First-principles data

PtS$_{3}$Se$_{5}$V$_{3}$ (space group P3m1)
functional: rVV10
density of states within about 0.4 eV of the Fermi energy: 0.630 states/eV per atom
spin polarisation near the Fermi level: 64.13 %
largest local magnetic moment (spin contribution): 1.143 μB